Computed values

With r2SCAN shifted to the HSE06 gap, we obtain for MgCdS$_2$ (I-42d) a refractive index at 589 nm (across c) of 2.21 and a refractive index at 589 nm (along c) of 2.20. With r2SCAN+rVV10, we obtain for ErHCl (R-3m) a nearest neighbours (Er–H) of 2.15 Å and a nearest neighbours (Er–Cl) of 2.70 Å. With r2SCAN, we obtain for LaRhSe (P3m1) a states at the Fermi level per eV per atom of its element (La 5d) of 0.11, a states at the Fermi level per eV per atom of its element (La 4f) of 0.031, a states at the Fermi level per eV per atom of its element (Rh 4d) of 0.065 and a states at the Fermi level per eV per atom of its element (Se 4p) of 0.053. With r2SCAN, we obtain for Ti$_4$CoRh (P4/mmm) a permittivity at 633 nm (ε1) of 4.1 and a permittivity at 633 nm (ε2) of 33.